formula; space group; functional; remark; mean electron effective mass [electron masses]
BiTa3K3CsO12; R-3m, no. 166; GGA-PBEsol; doubtful; 0.26
Zr2HfY4O12; P-1, no. 2; r²SCAN-L; doubtful; 2.05
Ca4CuAg3Te4F4; I-42m; PBEsol+D3; -; 0.21
Ca2CdBi2; Cmc21; r2SCAN meta-GGA; -; 0.05